Task: estimate the r²SCAN+D3(BJ)-ATM result for the Al_Ga^0 defect in ordered Ga0.25Al0.75N (I-42m, tetragonal) (vs. pure elements, 40 atoms/cell).
Answer: ΔE_f -1.89 eV

Q: What does DFT (PBEsol) give for a neutral Cu vacancy in W2RuCuAl4 (Pmm2) (32-atom cell)?
A: The density of states within about 0.4 eV of the Fermi energy is 0.551 states/eV per atom.